First-principles data

With r2SCAN, we obtain for Ag7Ni2 in I4/mmm (started as I4/mmm) a lattice parameter a of 2.857 Å, a unit cell dimension c of 34.62 Å, a calculated density of 10.25 g/cm3, an average nearest-neighbour interatomic distance of 2.718 Å and a minimum pair distance r_min around Ag sites of 2.649 Å.
With r2SCAN, we obtain for AgAl5Cu4 in P4/mmm, No. 123 (-2.4% uniaxial strain along [110]) (remark: doubtful: the k-mesh, or the interpolation on it, may be too coarse) a lattice parameter a of 2.772 Å, a unit cell dimension c of 17.83 Å, a minimum first-shell distance around Cu of 2.569 Å, a longest Cu–X distance (X = first-shell neighbor) of 2.772 Å and a mean transverse normal strain of 1.015 %.